At the DFT-PBEsol level, a neutral Te-on-Ge antisite in PdGeTe (P213) (24-atom cell) shows a mean density of states in a window of roughly ±0.4 eV centred on EF of 0.333 states/eV per atom.
According to DFT-r2SCAN, a magnesium-for-zinc substitution (MgZn) in CaZn₂GaAl (I4̄m2, #119) (1 in 10) has a mean density of states in a window of roughly ±0.4 eV centred on EF of 0.330 states/eV per atom.
According to rev-vdW-DF2, Ta₄GeS₇ (R3m, #160) (far pair) has a mean density of states in a window of roughly ±0.4 eV centred on EF of 0.530 states/eV per atom.
According to DFT-r2SCAN, Ba₃Ru₂O₇ (I4/mmm, #139) has a mean density of states in a window of roughly ±0.4 eV centred on EF of 0.288 states/eV per atom, a DOS spin polarization near EF of -73.32 % and a largest local magnetic moment (spin contribution) of 1.251 μB.